Simulation summary

Q: What does DFT-r2SCAN give for V_Ag^{×} (site 1 of 3) in Ba6Ag5Ga (space group C2/m, #12) (24-atom cell)?
A: The mean outward shift of the defect site's first shell of neighbours is 0.037 Å and the largest shift of a host atom is 0.057 Å.

Task: estimate the DFT-r2SCAN result for V_Ga^{×} in LaIr2Ga2 (space group I4/mmm, #139) (25-atom cell).
Answer: mean outward shift of the defect site's first shell of neighbours -0.152 Å and largest shift of a host atom 0.206 Å

Q: What does r2SCAN+rVV10 give for Mo_Se^{×} (site 8 of 8) in TaWMo2Se8 (space group Cm, #8) (24-atom cell)?
A: The mean outward shift of the defect site's first shell of neighbours is -0.074 Å and the largest shift of a host atom is 0.111 Å.

Q: What does DFT-r2SCAN give for V_Sb^{×} in Sr2LaSbO6 (space group P2_1/c, #14) (40-atom cell)?
A: The mean outward shift of the defect site's first shell of neighbours is 0.170 Å and the largest shift of a host atom is 0.510 Å.